DFT results

Crystal & System & Method & Remark & Stable charge state at the a-In3GaZn2O8 VBM [e] & q(EF = E_CBM), a-In3GaZn2O8 [e] \\
\hline
near-interfacial H_i defect in an a-HfO2/a-In3GaZn2O8 stack & host a-HfO2, depth from interface 1: 1.7 Å, bonded neighbors: 1 O at q = +1, 1 In and 1 Zn at q = -1 & TASK & one site in one model; shallow levels aren't counted; its depth differs with its charge & 1 & -1 \\